Calculated properties

We ran r2SCAN on Y3RhPt2Sn3 (P-62m) and found that its average QTAIM charge of Y is 1.74 e, its average QTAIM charge of Rh is -1.23 e, its average QTAIM charge of Pt is -1.85 e and its average QTAIM charge of Sn is -0.10 e.